compound & symmetry & case & method & remark & result & lab value \\
\hline
NiSc$_{2}$Se$_{4}$ & Fd$\bar{3}$m & - & DFT (PBEsol) & not the ground state; doubtful: it includes the strain energy of another functional's geometry & E$_{form}$ -1.1 eV/atom & - \\
zinc blende ZnS & - & uniaxial strain ε = +0.8% along [111] & hybrid DFT (HSE06) & - & calculated direct band gap 3.119 eV & unstrained ZnS (sphalerite, F-43m): band gap = 3.6 eV (at Γ) \\
ZrMoN2 & R-3m & - & DFT (r2SCAN) & - & D(E) averaged from about 0.2 eV below to about 0.2 eV above E$_{F}$ 0.522 states/eV per atom; mean magnitude of the group velocity on the Fermi surface 4.806 10⁵ m/s & - \\
LiRhAl2 & Fm-3m & - & MS2 & doubtful: it includes the strain energy of another functional's geometry & E$_{form}$ -0.7 eV/atom & - \\